With r2SCAN meta-GGA, we obtain for Y5O4(TeO3)2Cl3 (space group C2/m) a m_h* (∥ b) of 0.76 m₀ and a hole effective mass perpendicular to the bc plane of 21 m₀. Calculations on Y2MoSiO8 (space group I-4, no. 82) with r2SCAN meta-GGA yield a m* of holes parallel to the (001) plane of 7.3 m₀ and a hole effective mass along the c axis of 6.4 m₀. With r2SCAN+U, we obtain for Cr2O(PO4) (space group C2/c, no. 15) a m_h* (∥ b) of 6.3 m₀, a valence-band hole effective mass at an angle of 2° to a of 15 m₀ and an effective hole mass along a direction tilted 2° from the normal to the a–b plane of 37 m₀. With r2SCAN+rVV10, we obtain for RbNaBeCl4 (space group P21/m) a m_h* (∥ b) of 1.4 m₀, an effective mass of holes at an angle of 6° to [101] of 17 m₀ and an effective mass of holes at an angle of 14° to [10−1] of 50 m₀.